## Ti<sub>3</sub>Zn<sub>2</sub>Ga(101) surface (space group P4/mmm, #123), 8.1 Å slab
DFT (PBEsol) results
vacuum work function: 4.0 eV